Simulation summary

1. interstitial H near the a-Y2O3/a-SiO2 interface, 2.0 Å into the amorphous SiO2 from interface 1, bonded to 1 O at charge +1, bonded to 1 Si at charge -1: HSE06 (remark: one site in one model; the H stays a proton, with its electrons on the stack's own atoms; this method missed its lab check) isotropic 89Y hyperfine splitting constant of the atom bearing the most spin density, in the 0 charge state -80.4 MHz